r²SCAN ΔSCF on r²SCAN+rVV10 geometries run on Si(111), with one F on each top Si atom, Zr atom (in Cl3Zr; bonded to 3 Cl, and to 2 F of the surface) of reacted ZrCl4 (split into Cl3FZr (with F from the slab, on F) and Cl (on Si)), coverage 0.87 per nm² (remark: not checked against measurements; an idealized termination; other products may be lower; less sure for a transition metal in a compound) finished: initial-state component of the Zr 3d5/2 binding energy shift with respect to Zr coordinated by 4 Cl atoms in gaseous ZrCl4 = 0.45 eV